model 518438 of the Si(001) surface with 2 missing Si and an extra 1 B, 2 P and 2 H was studied in r2SCAN, where its relative energy (starting structure = 0) equals -0.47 eV.